First-principles data

monolayer of TiOCl2 isostructural with NbOI2, optimized from a polar starting geometry by r2SCAN+rVV10 (remark: another form is lower than the polar one) => lattice constant along the metal-oxygen chain axis 3.747 angstrom, repeat distance along the halogen-bridged axis 6.940 angstrom, Δd_M–M, long minus short metal–metal distance across the halogen bridges 0.000 angstrom